Simulation summary

r2SCAN predicts that Co2Ga3Y (Cmcm, #63) has a density of 7.37 g/cm³, an energy above competing phases of 53 meV/atom, a cohesive energy of 4.09 eV/atom and a states at Fermi level of 0.52 per eV per atom.
r2SCAN gives C3Ti2V2 (C2/m, #12) a volume of 10.8 Å³ per atom.